- NiRhZn2 (space group P4/mmm, no. 123): r²SCAN states at the Fermi level 0.30 per eV per atom
- Sc3ZnAl (space group Cmcm, no. 63): r²SCAN states at the Fermi level 0.61 per eV per atom
- SrAu4 (space group I4/mmm): r²SCAN states at the Fermi level 0.26 per eV per atom
- Ag2Pd2RhO6 (space group C2/m, no. 12): r²SCAN states at the Fermi level 0.41 per eV per atom
- Sn6SbTe3Se2 (space group C2/m, no. 12): r2SCAN+rVV10 states at the Fermi level 0.34 per eV per atom
- Fe2Ni5Ga (space group Fmmm, no. 69): r²SCAN states at the Fermi level 0.61 per eV per atom
- Mg5Ag (space group P4/mmm): r²SCAN states at the Fermi level 0.34 per eV per atom
- Fe6GaSi (space group P4/mmm, no. 123): r²SCAN states at the Fermi level 0.59 per eV per atom